Simulation summary

| crystal | system | functional | remark | result |
|---|---|---|---|---|
| Mg on Al's site near the interface of amorphous Al2O3 on amorphous InGaZnO4 | 0.5 Å into the amorphous Al2O3 from interface 2, at a site bonded to 4 O | DFT-HSE06 | one site in one model; involves a charge at which the stack's own anions bond to each other; this method missed its lab check | Fermi level above the amorphous InGaZnO4 VBM at which charge states +1 and -1 have equal formation energy 1.19 eV; (+1/-1) charge transition level below the CBM of amorphous InGaZnO4 1.43 eV; Fermi level above the amorphous Al2O3 VBM at which charge states +1 and -1 have equal formation energy 1.04 eV; (+1/-1) charge transition level below the CBM of amorphous Al2O3 4.40 eV |
| Mg_Ga + H near the interface of amorphous SiO2 on amorphous InGaZnO4 | d_int = 2.7 Å (in a-InGaZnO4, from interface #1) | DFT-r2SCAN | one site in one model; a metastable level in HSE06; the glass itself may hold the carrier; involves a charge at which the stack's own anions bond to each other; the same calculation in HSE06 missed its lab check | Fermi level above the amorphous InGaZnO4 VBM at which charge states +2 and +1 have equal formation energy 0.04 eV |
| C_O + H near the interface of amorphous HfO2 on amorphous InGaZnO4 | d_int = 0.9 Å (in a-InGaZnO4, from interface #1) | DFT-r2SCAN | one site in one model; one charge is only metastable; the glass itself may hold the carrier; includes a wider rearrangement of the stack; an unsure charge correction; the same calculation in HSE06 missed its lab check | Fermi level above the amorphous InGaZnO4 VBM at which charge states +5 and +4 have equal formation energy 2.48 eV; Fermi level above the amorphous InGaZnO4 VBM at which charge states +5 and +3 have equal formation energy 1.90 eV |